{"formula": "SrCoSeO6", "sg": "P312", "case": "(11-20) surface, 4.9 Å film", "xc": "r²SCAN", "net magnetic moment μ [μ_B/atom]": 0.33}